ScAgGe (P-62m, hexagonal), DFT-r2SCAN optimised crystal structure
functional: r2SCAN+SOC
mean Fermi velocity: 3.23 ×10⁵ m/s

hydroxylated α-Al<sub>2</sub>O<sub>3</sub>(0001) termination with 15.3 μ-OH/nm², C atom (in a molecule with no bond to the surface; bonded to 3 H and C; one of 2 alike) of intact adsorbed acetylacetone (enol), at a coverage of 0.73/nm²
functional: PBEsol ΔSCF on r2SCAN+rVV10 geometries
core-level C 1s binding energy (from the vacuum level of the adsorbate-free surface, calibrated to one measured line): 289.76 eV

non-crystalline InGaZnO<sub>4</sub> formed by cooling at 270 kelvin per picosecond, O atom (bonded to 2 Ga and 2 Zn; 3.60 Å from the defect) at an O vacancy holding one H (charge -1; as H on metal; the missing O was bonded to 1 In, 1 Ga and 2 Zn; nearest metals Zn at 1.8 Å, In at 2.0 Å, Ga at 2.2 Å, Zn at 2.3 Å and In at 3.4 Å)
functional: r²SCAN
remark: not checked against measurements; a learned potential made the glass; it may ionize in a larger cell; metals trap two of the electrons, and in HSE06 such forms are almost never as stable as charge +1; includes a lasting rearrangement of the glass; without the cell's charged background, about 0.2 eV higher per unit of positive charge; with the core hole its sign may differ
initial-state O 1s binding-energy shift (relative to its element's mean in the defect-free film): 0.06 eV
initial-state O 1s binding-energy shift (relative to the same atom without the defect): -0.18 eV

loss of one H atom from adsorbed HCHO to the surface, forming HCO* and H*, on Al-terminated Al<sub>3</sub>Ta(110)
functional: optB88-vdW//rev-vdW-DF2
remark: not checked against measurements
reaction energy (each species adsorbed separately): 0.85 eV

free-standing ZrO<sub>2</sub> slab (parent phase: monoclinic P21/c, orientation: (-101), cation layers: 6), adsorbate-free
functional: r2SCAN+rVV10
remark: not checked against measurements
spacing between cation layers 1 and 2 (counted from the surface, mean of both faces): 1.734 Å
spacing between cation layers 2 and 3 (counted from the surface, mean of both faces): 1.824 Å
spacing between cation layers 3 and 4 (counted from the surface, mean of both faces): 2.043 Å

amorphous In-Ga mixed oxide with a molar In-to-Ga ratio of 1:2, In atom (bonded to 5 O at 2.02 to 2.18 Å), sample 1, generated by quenching, no defect introduced
functional: HSE06 on r2SCAN geometries
remark: such values missed their lab check, which had only other elements; a learned potential made the glass
quadrupole coupling C_Q of ¹¹⁵In: 179 MHz

one Au atom on free-standing pristine monolayer 1T-PtSe2, where it lands, in a periodic sheet of 48 atoms
functional: r2SCAN+rVV10
remark: the spin state depends on the k-mesh
highest filled level relative to the vacuum (on the atom's side): -5.24 eV
lowest empty level relative to the vacuum (on the atom's side): -4.93 eV

amorphous In-Ga-Zn-O (In:Ga:Zn = 3:1:1), O atom (of a hydroxyl; neighbours Zn at 2.14 Å (which has 4 O), In at 2.16 Å (6 O), In at 2.22 Å (6 O); H at 1.005 Å; 1.0 Å from the defect) at interstitial H (charge -1; as a hydroxyl; nearest metals Zn at 2.5 Å, Ga at 2.5 Å, Zn at 2.5 Å, In at 2.6 Å and In at 2.8 Å)
functional: LAK on r2SCAN geometries
remark: such values missed their lab check; a learned potential made the glass; it may ionize in a larger cell; metals trap two of the electrons, and in HSE06 such forms are almost never as stable as charge +1; includes a lasting rearrangement of the glass; the sign means little, as η is near 1
quadrupole coupling C_Q of ¹⁷O: -3.16 MHz
field-gradient asymmetry η: 0.88